Calculated properties

Task: estimate the r2SCAN result for a Ga atom (bonded to 4 O at 1.84 to 1.91 Å) in low-density a-InGaZnO₄ (ρ = 5.53 g/cm³) (sample 8, generated by quenching, no defect introduced) (remark: such values missed their lab check; a learned potential made the glass).
Answer: nuclear quadrupole coupling constant C_Q of ⁷¹Ga 12.5 MHz and electric-field-gradient (EFG) asymmetry η 0.82